crystal; symmetry; system; theory; remark; result
CH3CHC(O)CHCCHCHCH* dissociation to CH3CHC(O)CHCCHCHC* + H* at the (0001) surface of ruthenium; -; -; rev-vdW-DF2; not checked against measurements; reaction energy for separately adsorbed reactants and products -0.33 eV
Mg at the Σ3 (112)[1-10] symmetric tilt grain boundary in fcc Al; -; substituting on the most open Al site, one solute atom per 0.78 nm²; r2SCAN; this method missed its lab check; E_seg vs. substitutional solute in bulk Al (E_seg < 0: segregation favored) -0.23 eV
gaseous SiHF; -; name: fluorosilylene; ωB97M-V//ωB97X-D3(BJ); -; "ΔE for cation relaxation from the neutral equilibrium structure -0.22 eV; energy of the relaxed anion relative to the anion at the neutral geometry -0.07 eV"
a free-standing (111) film of 5 cation layers cut from monoclinic (P21/c) HfO2; -; with 2 × (O replaced by NH) on each face per 49 Å² cell; r2SCAN+rVV10; "the same calculation in HSE06 missed its lab check; sensitive to the arrangement of H; the k-mesh can miss a band edge"; mean bulk-based ionization potential (IP) of the top and bottom surfaces 6.34 eV
hydrogen interstitial (H_i) in a-InGaZnO4 quenched at a rate of 270 K/ps; -; In-bound H in charge state -1, bond length 1.72 Å, min. H···O separation 2.83 Å; r2SCAN; "a learned potential made the glass; this method's wavenumbers just missed their lab check"; "frequency of the highest harmonic H mode 1777 cm^-1; net Bader charge of H -0.33 e"
chlorine-passivated Si(100)-2×1 surface with a single Cl on every dimer atom; -; "N atom (in C8H24N4Zr; bonded to 2 C and Zr; one of 3 alike) of reacted Zr(NMe2)4 (split into C6H18ClN3Zr (with Cl from the slab, with no bond to the surface) and C2H6N (on Si)), surface concentration Γ = 0.85 nm⁻²"; r2SCAN ΔSCF on r2SCAN+rVV10 geometries; "its lab check passed, but had no case like this; other products may be lower"; BE(N 1s) relative to E_vac of the surface prior to adsorption (single-line experimental calibration) 402.99 eV
methylated amorphous SiO2 (a model of SiOCH), with 2.8 Si-CH3 and 1.4 OH per nm²; -; reaction OH* + APTES → C9H22NO3Si* + H2O (APTES = (3-aminopropyl)triethoxysilane), 1.45 nm² cell; r2SCAN+rVV10; "one patch of a glass that a learned potential made; the slab may have a lower form"; length of the new Si-N bond in the product 1.69 Å
Si28B6P4O75 glass (a borophosphosilicate with Si, B and P in the atomic proportions 14:3:2); -; reaction P=O + H2O → P(OH)-OH of one molecule with one P=O bond, at one 1.45 Å bond picked as typical, with the attacked P bonded to O at 1.45, O at 1.57, O at 1.57 and O at 1.58 Å, and the double bond's O to P at 1.45 Å, the 1st of 2 such; r2SCAN+rVV10; the glass is a bond-switching model; "zero-point energy (ZPE) contribution to the transition state energy, referenced to the isolated molecule and the empty glass 0.01 eV; ZPE correction to the reaction energy (from the gas-phase molecule and pristine glass) 0.15 eV"
a-In–Ga–Zn–O with cation ratio In:Ga:Zn = 2:1:3; -; "O atom (bonded to 1 In, 1 Ga and 2 Zn; 2.82 Å from the defect) at interstitial H (charge +1; as a hydroxyl; nearest metals Zn at 2.5 Å, Zn at 2.5 Å, In at 2.7 Å, Zn at 2.7 Å and In at 3.0 Å)"; HSE06 on r2SCAN geometries; "such values missed their lab check; a learned potential made the glass; the sign means little, as η is near 1"; ¹⁷O quadrupolar coupling constant C_Q -3.83 MHz
yttrium-doped ZrO2 in the polar Pca2_1 phase, Y on 6.25% of cation sites with compensating V_O on 1.56% of O sites; -; (001)-oriented film at +1% biaxial strain, single Zr30Y2O63 special quasirandom structure, lowest unconstrained polarization-switching path found for 32 formula units; r2SCAN+rVV10; not checked against measurements; polarization switching barrier 21.0 meV per formula unit
clean (001) surface of C54-type TiSi2; -; "reaction Ru(tmm)(CO)3 → Ru(tmm)(CO)2* + CO* (Ru(tmm)(CO)3 = tricarbonyl(trimethylenemethane)ruthenium) at a full inhibitor layer of (dimethylamino)trimethylsilane (bound by SiMe3(NMe2) → SiC3H9* + C2H6N*; 1.3 per nm²), in-plane cell area 1.57 nm²"; rev-vdW-DF2//r2SCAN+rVV10; "not checked against measurements; the inhibitors move aside, over an unknown barrier; the slab has a lower form"; final-state energy with products adsorbed, relative to reactants at infinite separation -0.98 eV
S* on β-Si3N4(0001) covered with 6.0 NH2 and 6.0 NH per nm²; -; at an adsorbate coverage of 0.67 per square nanometre; r2SCAN+rVV10; at best metastable, as a reacted form is lower in r2SCAN+rVV10; "distortion energy of the surface on adsorption 0.49 eV; interaction energy of the deformed adsorbate and surface -2.41 eV; ΔEc,nl on adsorption (nonlocal dispersion term) -0.13 eV; adsorption ΔZPE 0.04 eV; harmonic wavenumber of the highest-frequency adsorbate mode 311 cm^-1"
SiH2Cl2 adsorbed on Si-terminated ZrSi2(021) (axes c < a < b); -; -; optB88-vdW//rev-vdW-DF2; the same calculation in rev-vdW-DF2 missed its lab check on binding energies; "Gibbs free energy change on adsorption (harmonic) at 200 °C and 10 Pa 0.70 eV; Gibbs free energy change on adsorption (harmonic) at 300 °C and 10 Pa 0.94 eV; Gibbs free energy change on adsorption (harmonic) at 400 °C and 10 Pa 1.18 eV"
Cl + V system (two neutral atoms in free space); -; state: lowest found, energy reference: free atoms; scalar-relativistic PBE0; not checked against measurements; "interatomic potential at 0.2 Å 7564.4 eV; interatomic potential at 0.25 Å 4851.4 eV; interatomic potential at 0.3 Å 3191.7 eV; interatomic potential at 0.35 Å 2175.9 eV; interatomic potential at 0.4 Å 1540.4 eV; interatomic potential at 0.45 Å 1117.5 eV"
gas-phase ion-pair formation e⁻ + Ru(allyl)Br → RuBr⁻ + allyl⁺ + e⁻; -; -; r2SCAN-D4//ωB97X-D3(BJ); not checked against measurements; 0 K thermochemical threshold energy 9.97 eV
amorphous Ta2O5 with 4.7 OH per 100 Å² of surface; -; "reaction O-[C5H13O2Si]* + Ru(EtCp)2 → O-Ru(EtCp)* + [C5H13O2Si]EtCp (Ru(EtCp)2 = bis(ethylcyclopentadienyl)ruthenium) at a full inhibitor layer of trimethoxy(propyl)silane (bound by Si(nPr)(OMe)3 + H* → SiC5H13O2* + CH4O; 1.6 per nm²), less one molecule per cell,, 1.27 nm² surface unit cell, gas-phase pressure of 10 Pa"; transition-state theory on optB88-vdW//r2SCAN+rVV10; "not checked against measurements; from a constrained structure, not a true saddle; one patch of a glass that a learned potential made; the slab has a lower form; with estimated vibrations"; log10 of the rate constant from the adsorbed state in s⁻¹ at 250 °C -39.2
gaseous Cu(NH2NH)(acac); -; acac: acetylacetonate; ωB97X-D3(BJ); -; dipole moment 3.88 D
4H-SiC; -; C-site K, site 2b, first coordination shell 4 × Si, average site–Si distance 1.88 Å; DD-RSH-CAM; -; "nearest-neighbour distance dNN of K (neighbour: Si), charge +2 2.62 Å; displacement of K from the lattice site in charge state +2 0.05 Å; nearest-neighbour distance dNN of K (neighbour: Si), charge +1 2.65 Å; displacement of K from the lattice site in charge state +1 0.02 Å; nearest-neighbour distance dNN of K (neighbour: Si), charge 0 2.67 Å; displacement of K from the lattice site in charge state 0 0.02 Å"
a rearranged form of bare β-Ga2O3(010), after replacing 5.1 O per nm² by S; -; 1.37 nm² cell; HSE06//r2SCAN+rVV10; -; surface-modification-induced change in vacuum level relative to the electrostatic potential at the slab center 0.16 eV
Si-O bond breaking by F⁻ (aqueous, SiO_xN_y cluster model Si(OSiH3)2(NH2)-OSiH3); -; associative pathway, 3 additional explicit waters, etchant concentration 1 mol/L; ωB97M-V/C-PCM//B3LYP-D4; this method missed its lab check; "relative Gibbs energy of the pre-reactive complex (25 °C, separated reactants as zero) 46.0 kJ/mol; ΔGIM relative to the sum of the isolated reactants (adduct intermediate, T = 25 °C) 21.7 kJ/mol; ΔG‡(TS2) with respect to the separated reactants for Si–O bond scission at 25 °C 73.9 kJ/mol; product-complex free energy at 25 °C, referenced to the free reactants 9.9 kJ/mol"
formation of MoNBr* and Br* from MoNBr2* on the Mo/N-terminated β-Mo2N(001) slab; -; -; RPBE//rev-vdW-DF2; this method puts whole depositions too far uphill; reaction energy for separately adsorbed reactants and products -0.32 eV
Cl_i defect in amorphous In-Ga-Zn oxide, cation ratio In:Ga:Zn = 2:2:1; -; average over sites, Fermi energy at the conduction band bottom, with respect to ½Cl2; HSE06 (relaxed in HSE06); "a learned potential made the glass; not checked against measurements"; formation energy in charge state -1 -0.61 eV
wurtzite GaN; P63mc; Ar interstitial, using elemental reference phases for the atomic chemical potentials; HSE06; "a lower state may be missing; not checked against measurements"; "defect formation energy E^f for a mid-gap Fermi level 10.08 eV; equilibrium charge state for a mid-gap Fermi level 0.00 e; energy of formation for net charge +2 with the electron chemical potential at the VBM 8.00 eV; energy of formation for net charge +1 with the electron chemical potential at the VBM 8.72 eV; energy of formation for net charge 0 with the electron chemical potential at the VBM 10.08 eV"
aqueous conversion of [Co(C6H4O2)(H2O)4] (octahedral, quartet, ligand bound by 2 phenolic O) to [Co(C6H4O2)(H2O)3] (trigonal bipyramidal, quartet, ligand bound by 2 phenolic O); -; "balanced by liquid water; ligand, in any protonation state: catecholate"; ωB97M-V/SMD//B3LYP-D4 with 12 explicit outer waters and a learned potential's vibrations; "not checked against measurements; unsure by about 10 kJ/mol"; standard Gibbs free energy change at 25 °C 32.0 kJ/mol